DFT results

formula	space group	case	method	remark	surface energy σ [J m⁻²]
Ge4Si3C	R3m	(11-20) surface, 9.4 Å film	r2SCAN	-	0.78
GeSi4C	Imm2	(010) surface, 7.3 Å film	PBE	doubtful: it includes the strain energy of another functional's geometry	1.21
TiNbO4	Cmmm	(100) surface, 13.1 Å film	PBEsol	doubtful: it includes the strain energy of another functional's geometry	0.75
PtPdGeSi (100)	Pmn2$_1$, no. 31	8.9 Å thick film	PET-OMat-S (machine-learned potential)	-	1.14
InScO3	C2/m	(001) surface, 13.1 Å film	PET-OMAD-S (machine-learned potential)	-	0.81
Ti$_3$VCN (100)	Imm2, no. 44	8.1 Å thick film	optB88-vdW	doubtful: it includes the strain energy of another functional's geometry	2.29
CdHgS2	Pca21	(100) surface, 7.2 Å film	r²SCAN+D3(BJ)	doubtful: it includes the strain energy of another functional's geometry	0.39
Ga$_2$AlAs$_3$ (010)	Imm2, no. 44	18.1 Å thick film	PET-OMAD-S+D3(BJ) (machine-learned potential)	-	0.92
TiMoN$_2$ (11$\bar{2}$0)	P$\bar{6}$m2, no. 187	7.1 Å thick film	PET-OMAD-S (machine-learned potential)	-	2.80
ordered WSi$_{1.5}$Ge$_{0.5}$ (010)	Amm2, no. 38	4.6 Å thick film	PET-MAD-S 1.6 (machine-learned potential)	-	2.08
Y$_2$In (11$\bar{2}$0)	P6$_3$/mmc, no. 194	8.0 Å thick film	MACE-MPA-0 (machine-learned potential)	-	0.95
red ZnP$_2$ (001)	-	4.6 Å thick film	PET-MAD-S 1.6 (machine-learned potential)	-	0.64
Ga$_2$InAsSb$_2$ (11$\bar{2}$0)	P3m1, no. 156	6.5 Å thick film	revPBE+D3	doubtful: it includes the strain energy of another functional's geometry	0.62
chalcopyrite CdGeP$_2$ (110)	I$\bar{4}$2d, no. 122	4.0 Å thick film	PBEsol	-	0.61
NiCuAl (110)	I4mm, no. 107	8.2 Å thick film	r2SCAN	doubtful: it includes the strain energy of another functional's geometry	1.60
B$_3$PAsSb (11$\bar{2}$0)	P3m1, no. 156	6.8 Å thick film	WC	doubtful: it includes the strain energy of another functional's geometry	1.42